the gas-phase dissociative ionization e⁻ + BCl2(Me-amd) → BCl(Me-amd) + Cl⁺ + 2 e⁻ (Me-amd: N,N'-dimethylacetamidinato) was studied in PBE0-D3(BJ)//ωB97X-D3(BJ) (remark: not checked against measurements), where its thermochemical threshold at 0 K equals 17.36 eV. an intermediate of the gas-phase protolysis Ir(acac)(cod) + HI → Ir(cod)I + Hacac (singlet, whose only reacting bonds are the old Ir-O and the new Ir-I, off the path; Hacac: acetylacetone (enol), acac: acetylacetonate, cod: 1,5-cyclooctadiene) was studied in ωB97X-D3(BJ), where its H-O bond distance (bond that forms during the reaction) equals 2.46 Å and its MBO of the H–O bond that forms in the reaction equals 0.00. Within optB88-vdW//rev-vdW-DF2, SiI<sub>3</sub>N(C(CH<sub>3</sub>)(NCH(CH<sub>3</sub>)<sub>2</sub>))(CH(CH<sub>3</sub>)<sub>2</sub>) on Si-terminated CoSi<sub>2</sub>(111) (remark: the same calculation in rev-vdW-DF2 missed its lab check; a lower, chelated state may have been missed) is found to have an adsorption energy ΔE<sub>ads</sub> (exothermic negative) of -0.62 eV and an E<sub>form</sub> relative to CH<sub>4</sub>, NH<sub>3</sub>, SiH<sub>4</sub>, HI and H<sub>2</sub> gases of 3.29 eV. Within harmonic transition-state theory on RPBE//rev-vdW-DF2, the N<sub>2</sub>(a) → 2 N(a) step on a TaSi<sub>2</sub>(10-12) slab with Si termination is found to have a log10 k<sub>fwd</sub> (s⁻¹) at 200 °C of -1.8, a log10 k<sub>fwd</sub> (s⁻¹) at 300 °C of 0.5, a log10 k<sub>fwd</sub> (s⁻¹) at 400 °C of 2.2 and a log10 γ at 300 °C, γ = reaction probability per gas-surface collision of -15.5. Within rev-vdW-DF2, the reaction N<sub>2</sub>H<sub>4</sub>* + Cl* → NH<sub>2</sub>NH* + HCl* on the Rh(111) surface (remark: not checked against measurements) is found to have a reaction energy relative to isolated adsorbed species, without coadsorbate interactions of 1.12 eV. Within DFT-PBEsol, polar orthorhombic (Pca21) ZrO<sub>2</sub> with Ba on 3.12% of the cation sites and compensating vacancies on 1.56% of the O sites ((001) film, +3% biaxial strain, Zr<sub>31</sub>BaO<sub>63</sub> SQS cell, single domain, axis 1 = long axis, axis 3 ∥ P (fluorite reference)) (remark: not checked against measurements) is found to have an elastic constant C<sub>11</sub> of 126 GPa, an elastic constant C<sub>22</sub> of 288 GPa, an elastic constant C<sub>33</sub> of 294 GPa, an elastic constant C<sub>23</sub> of 86 GPa, an elastic constant C<sub>13</sub> of 36 GPa and an elastic constant C<sub>12</sub> of 12 GPa. Si incorporated on the Hf sublattice (Si<sub>Hf</sub>) in monoclinic hafnium(IV) oxide (charge -1, spin 1/2, about C1 symmetry, nucleus: O with 3 Hf at 2.05 to 2.15 Å, 2.74 Å from the atom with the most spin) was studied in PBEsol on HSE06 geometries, where its ¹⁷O hyperfine coupling (A<sub>xx</sub> + A<sub>yy</sub> + A<sub>zz</sub>)/3 equals -28.0 MHz, its axial component of the ¹⁷O hyperfine tensor, (A∥ − A<sub>iso</sub>)/2 equals -2.73 MHz, its nuclear quadrupole coupling constant of ¹⁷O equals -0.95 MHz and its Voronoi spin population of the atom equals 0.036 electrons. A Ga atom (in C4H10Ga; bonded to 2 C, and to 3 Ru of the surface) of reacted GaEt3 (split into C4H10Ga (on Ru) and C2H5 (on Ru)) on Ru(0001), with a quarter layer of O in hcp hollows (2×2) (coverage 0.99 per nm²) was studied in r2SCAN ΔSCF on r2SCAN+rVV10 geometries (remark: not checked against measurements; other products may be lower), where its core-level Ga 2p3/2 binding-energy shift (relative to Ga bonded to 3 C in gaseous GaEt3, after adding the adsorbate-free surface's work function) equals -1.63 eV, its initial-state part of the Ga 2p3/2 shift (relative to Ga bonded to 3 C in gaseous GaEt3, after adding the adsorbate-free surface's work function) equals 1.36 eV and its final-state (screening) part of the Ga 2p3/2 shift (relative to Ga bonded to 3 C in gaseous GaEt3, after adding the adsorbate-free surface's work function) equals -2.99 eV. Within r2SCAN+rVV10, Ca and Sn co-doped wurtzite GaN (25% and 25% of cation sites, respectively) (fully relaxed Ga<sub>24</sub>Ca<sub>12</sub>Sn<sub>12</sub>N<sub>48</sub> supercell, one special quasi-random structure) is found to have an effective coordination number of N of 3.5 and an average bond length of N of 2.025 Å. initially bare a-InGaZnO<sub>4</sub> with 1.7 HCl adsorbed per nm² (simulation cell with a 1.16 nm² cross-section parallel to the surface) was studied in RPBE//r2SCAN+rVV10 (remark: a rebuilt layer, which a real surface needn't reach; one patch of a glass that a learned potential made), where its ΔE<sub>vac</sub> vs. the unmodified surface (referenced to the potential deep in the slab) equals 0.24 eV. Within DFT-r2SCAN, WC (P-6m2) (WC-type structure, in tension along [10-10], other stresses relaxed) is found to have a separation of the tungsten–carbon neighbours most extended by the load at 27.5% applied tensile strain of 2.676 Å. the O-site N dopant in amorphous InGaZnO (In/Ga/Zn = 1/4/1) (at an O site with original Ga–O bond lengths of 1.83, 1.87 and 1.97 Å, E<sub>F</sub> at the CBM, referenced to ½N<sub>2</sub> and ½O<sub>2</sub>) was studied in HISS (remark: a learned potential made the glass; not checked against measurements, and a related check on crystals missed; a single hole may be bound too weakly; one site in one model), where its defect formation energy, q = 0 equals 5.10 eV.